## GaN, nitrogen vacancy complexed with a tin-for-gallium substitution, charge +1, spin 1/2, about C1 symmetry, nucleus: Ga with 3 N at 1.92 to 1.96 Å, with the most spin
DD-PBE0 on HSE06 geometries results
CQ(⁶⁹Ga): 43.4 MHz
site spin magnetisation (Voronoi-cell integration): 0.174 electrons

## InGaZnO4 (P2/m, monoclinic), nitrogen-for-oxygen substitution complexed with a nitrogen-for-oxygen substitution, Ga and Zn ordered in rows, charge -1, spin 1/2, on the O site with 2 Ga and 2 Zn at a mean 2.03 Å and the O site with 2 Ga and 2 Zn at a mean 2.03 Å, about C1 symmetry, nucleus: Ga with 4 O at 1.87 to 2.19 Å and 1 N at 1.91 Å, 1.91 Å from the atom with the most spin
r²SCAN on HSE06 geometries results
CQ(⁶⁹Ga): -21.7 MHz
site spin magnetisation (Voronoi-cell integration): -0.008 electrons

## β-Ga2O3 (C2/m, monoclinic), lithium-for-gallium substitution complexed with a chlorine-for-oxygen substitution, charge 0, spin 1/2, on the Ga site with 4 O at a mean 1.84 Å and the O site with 3 Ga at a mean 1.91 Å, about C1 symmetry, nucleus: Ga with 6 O at 1.92 to 2.08 Å, 2.0 Å from the atom with the most spin
r²SCAN on HSE06 geometries results
CQ(⁶⁹Ga): 9.18 MHz
site spin magnetisation (Voronoi-cell integration): -0.006 electrons

## AlN, aluminum vacancy complexed with a gallium-for-aluminum substitution, charge -1, spin 1, about C1 symmetry, nucleus: Ga with 4 N at 1.91 to 1.95 Å, part of the defect, 3.78 Å from the atom with the most spin
hybrid DFT (HSE06) results
CQ(⁶⁹Ga): -11.0 MHz
EFG asymmetry (Vxx − Vyy)/Vzz: 0.69
site spin magnetisation (Voronoi-cell integration): -0.002 electrons
Ns↑ − Ns↓ in the atom's PAW sphere: -0.005 electrons
p-orbital spin population in the atom's PAW sphere: -0.010 electrons
d-orbital spin population in the atom's PAW sphere: 0.010 electrons

## sapphire (Al2O3), gallium-for-aluminum substitution complexed with a gallium-for-aluminum substitution, charge +1, spin 1/2, about C1 symmetry, nucleus: Ga with 5 O at 1.84 to 2.04 Å, part of the defect, 2.39 Å from the atom with the most spin
hybrid DFT (HSE06) results
CQ(⁶⁹Ga): 23.6 MHz
EFG asymmetry (Vxx − Vyy)/Vzz: 0.20
site spin magnetisation (Voronoi-cell integration): 0.000 electrons
Ns↑ − Ns↓ in the atom's PAW sphere: -0.003 electrons
p-orbital spin population in the atom's PAW sphere: -0.004 electrons
d-orbital spin population in the atom's PAW sphere: 0.006 electrons